RuPd2Si4 [R-3m] / MACE-MPA-0 (machine-learned potential) / ΔE_f: -0.30 eV atom⁻¹
tetragonal InRuNi₂C [P4/mmm, No. 123] / LAK (remark: doubtful: it includes the strain energy of another functional's geometry) / ΔE_f: 0.01 eV atom⁻¹
hexagonal CuIn₃ [P6₃/mmc, No. 194] / PET-MAD-S 1.6 (machine-learned potential) / ΔE_f: 0.16 eV atom⁻¹
trigonal W₂MoSe₄Te₂ [P3m1, No. 156] / HSE06+D3(BJ) (remark: doubtful: it includes the strain energy of another functional's geometry) / ΔE_f: -0.47 eV atom⁻¹